DFT results

HISS+SOC gives the (010) face of sodium thallium arsenide (Na₂TlAs) (space group No. 11) (11.3-Å-thick slab) a calculated Eg of 0.89 eV.

OFR2 gives GeSe (space group No. 38) a density of electronic states g(E) within roughly 0.4 eV on either side of the Fermi level of 0.099 states/eV per atom.

HSE12s predicts that the (100) surface of SrZn2InGa (space group I4mm) (8.8 Å film) has a work function of 3.53 eV.

HSE06 hybrid DFT predicts that Rh₂Cs₂SeS₃ (space group No. 8) has a calculated Eg of 2.04 eV.

DD-r²SCANH predicts that a neutral Si vacancy defect (site 1 of 5) in GeSi₅ (space group No. 9) (supercell of 72 atoms) (remark: doubtful: a label or description may not fit the structure that was computed) has a total spin magnetic moment of the cell of 2 μ_B and a max. atomic spin moment ms of 0.199 μ_B.

HSE12 predicts that a film, in (001) orientation, of molybdenum nickel boride (MoNiB₂) (~13 Å thick, indexed on the ordered crystal's axes, outermost Ni replaced by Co) has a magnetic moment of 0.13 μ_B/atom.

PET-OMat-S (machine-learned potential) gives Be substituting for Si in stishovite (SiO2) (space group P42/mnm) (1 in 16) a substitutional energy of 5.14 eV.

HSE06 hybrid DFT predicts that a neutral Ge-on-Co antisite in lanthanum cobalt germanide (La₅Co₂Ge) (space group No. 69) (relative to the pure elements, supercell of 32 atoms) (remark: doubtful: it includes the strain energy of another functional's geometry) has an energy of formation of -3.19 eV.

rVV10 gives niobium telluride (Nb₂Te) (space group No. 129) a density of electronic states g(E) within roughly 0.2 eV on either side of the Fermi level of 0.814 states/eV per atom.

Experiment gives BaSi2 (Pnma) a band gap of 1.3 eV. HISS gives SrSi2-type BaSi₂ a calculated widest DOS gap near the Fermi level EF of 0.507 eV and a calculated energy of the lowest unoccupied state relative to the highest occupied state of 0.507 eV.

DFT (PBEsol) predicts that lanthanum palladium nickel boride (LaPdNi₃B) (space group No. 191) has a density of electronic states g(E) within roughly 0.4 eV on either side of the Fermi level of 0.453 states/eV per atom.

r²SCAN+SOC gives a Zr-on-Hf substitution in intermetallic Be₁₇Hf₂ (space group No. 166) (1 in every 4 substituted) a density of electronic states g(E) within roughly 0.4 eV on either side of the Fermi level of 0.150 states/eV per atom.

DFT (PBEsol) predicts that AgSn2Se3 (space group Immm) (remark: without LO-TO splitting) has a highest-frequency Γ mode without LO–TO splitting of 141 cm-1.

SCAN+rVV10 gives the (101̄0) face of intermetallic Zr₃RuZn₂ (space group No. 164) (15.9-Å-thick slab) (remark: doubtful: it includes the strain energy of another functional's geometry) a surface energy per unit area of 2.00 J/m².

DFT (PBEsol) predicts that intermetallic CrNi₅ (space group No. 123) has a bulk elastic modulus of 241 GPa.

r2SCAN meta-GGA gives a neutral Pt vacancy (11-fold site) in Pt5PbSi (space group P4/mmm) (28-atom cell) a density of electronic states g(E) within roughly 0.4 eV on either side of the Fermi level of 0.226 states/eV per atom.